Computed values

Sr2AlNbO6 [Fm-3m], +1.6% uniaxial strain along [110], other dimensions held by r2SCAN+D3(BJ)-ATM -> computed band gap 3.4 eV
Sr2Bi2O7 [Imma], +0.5% biaxial strain in the (010) plane by r²SCAN -> computed band gap 0.8 eV
LaCo2Al [R-3m], on the lattice of LaPd2Al by HSE12s -> computed band gap 0.0 eV
BaSr4N2O2 [No. 12] by r2SCAN+D3(BJ) -> computed band gap 0.9 eV
LaBrI2 [No. 63] by r2SCAN+D4 -> computed band gap 2.7 eV
SnHg2MgTe4 [No. 82] by DD-RSH-CAM+SOC -> computed band gap 1.0 eV
ordered MgS0.2Se0.8 [No. 139] by PBEsol -> computed band gap 1.9 eV
1T-SnSe2 [P-3m1] by LDA -> computed band gap 0.2 eV [experiment: band gap 1.0 eV (CdI2 type (C6), indirect)]